Simulation summary

Q: What does r²SCAN give for Ca7Nb8O24 in Pm?
A: The formation energy is -3.08 eV per atom.

Task: estimate the vdW-DF-cx result for YGaC in #12 (without spin polarization).
Answer: formation energy -0.44 eV per atom

Task: estimate the r²SCAN result for ScBeB4 in #65.
Answer: formation energy -0.53 eV per atom

Task: estimate the r²SCAN+rVV10 result for Li6Zn5Mo11N22 in #156.
Answer: formation energy -0.62 eV per atom

Task: estimate the r²SCAN result for Nb3In in #123.
Answer: formation energy -0.09 eV per atom

Q: What does HSE give for TlBa2NbO6 in #148?
A: The formation energy is -2.41 eV per atom.

Task: estimate the r²SCAN+rVV10 result for GeNbCl5F3 in #2.
Answer: formation energy -1.99 eV per atom

Task: estimate the r²SCAN result for Na6SrBi2Mg2HgO12 in P2.
Answer: formation energy -1.76 eV per atom

Task: estimate the r²SCAN+U result for MnFe2TiO6 in #146.
Answer: formation energy -2.25 eV per atom

Q: What does r²SCAN give for Sc2CoRh in #123?
A: The formation energy is -0.69 eV per atom.

Q: What does r²SCAN give for CuMnS2 in #122?
A: The formation energy is -0.69 eV per atom.

Q: What does r²SCAN give for Be6SiO8 in #31?
A: The formation energy is -2.95 eV per atom.

Task: estimate the r²SCAN result for KW2SbO8 in #2.
Answer: formation energy -2.14 eV per atom

Q: What does r²SCAN+U give for CoAlO3 in #148?
A: The formation energy is -2.26 eV per atom.

Task: estimate the HSE06+D3 result for Na2CuAgH4 in Pmn21.
Answer: formation energy -0.08 eV per atom

Q: What does r²SCAN give for ZrCoAs in #216?
A: The formation energy is -0.89 eV per atom.

Q: What does r²SCAN+D4 give for CdSb2Se2S2 in #62?
A: The formation energy is -0.42 eV per atom.

Q: What does r²SCAN+U give for SrCu2O2 in #141?
A: The formation energy is -1.61 eV per atom.

Q: What does r²SCAN give for rock-salt ZnO in #225?
A: The formation energy is -1.53 eV per atom.
Measurements on ZnO (zincite, P63mc) find a formation enthalpy of -348.3 kJ/mol (298 K).

Q: What does r²SCAN give for MgCrCo2P2 in P21/m?
A: The formation energy is -0.57 eV per atom.

Q: What does r²SCAN+U give for CsCuO in #164?
A: The formation energy is -1.07 eV per atom.

Q: What does r²SCAN give for Tm2O2(O2) in #12?
A: The formation energy is -3.34 eV per atom.

Task: estimate the r²SCAN result for Sr2La3C10 in #139.
Answer: formation energy -0.22 eV per atom

Q: What does r²SCAN+rVV10 give for Cs3ZrTeI5 in Cmmm?
A: The formation energy is -1.47 eV per atom.